Simulation summary

Q: What does DFT-HSE06 give for Si on Se's site in orthorhombic Sb2Se3 in Pnma (on the 4c site with 3 Sb neighbours at a mean 2.87 Å)?
A: The distance from the Si atom to its nearest neighbour, Se (charge +4) is 2.26 Å, the displacement of the Si atom from the lattice site (charge +4) is 1.30 Å, the distance from the Si atom to its nearest neighbour, Se (charge +2) is 2.30 Å, the displacement of the Si atom from the lattice site (charge +2) is 0.65 Å, the distance from the Si atom to its nearest neighbour, Se (charge 0) is 2.43 Å and the displacement of the Si atom from the lattice site (charge 0) is 0.79 Å.

Task: estimate the r²SCAN+rVV10 result for an interstitial Si atom in MgZnSe2 in P-4m2, no. 115 (an ordered alloy).
Answer: distance from the Si atom to its nearest neighbour, Se (charge +2) 2.50 Å, distance from the Si atom to its nearest neighbour, Se (charge +1) 2.39 Å, distance from the Si atom to its nearest neighbour, Zn (charge 0) 2.25 Å and distance from the Si atom to its nearest neighbour, Zn (charge -2) 2.27 Å

Q: What does DD-RSH-CAM give for a Si dopant on a Zn site in MgZn3Se4 in P-43m, no. 215 (an ordered alloy)?
A: The distance from the Si atom to its nearest neighbour, Se (charge +2) is 2.29 Å, the displacement of the Si atom from the lattice site (charge +2) is 0.02 Å, the distance from the Si atom to its nearest neighbour, Se (charge 0) is 2.39 Å and the displacement of the Si atom from the lattice site (charge 0) is 1.56 Å.